Simulation summary

## alpha-quartz SiO2 in P3221, Sn on Si's site next to interstitial H, in its lowest form at each charge
DFT (r2SCAN) results
remark: depends on the cell's size; not checked against measurements
pressure coefficient of the (0/-1) charge transition level with respect to the valence band edge: 92 meV/GPa
rate of change with pressure of E$_C$ − E$_T$ for the (0/-1) level: 1 meV/GPa

## rhombohedral perovskite LaAlO3, Bi on Al's site, in its lowest form at each charge
hybrid DFT (HSE06) results
remark: rough, as the host's stress is far from linear; not checked against measurements
pressure coefficient of the (+2/0) charge transition level with respect to the valence band edge: 36 meV/GPa
rate of change with pressure of E$_C$ − E$_T$ for the (+2/0) level: -45 meV/GPa